Computed values

Au2SrBaAs2 (P-3m1, No. 164), superlattice, 1/1 stacking | AM05 | θD from the mean sound velocity: 232.6 K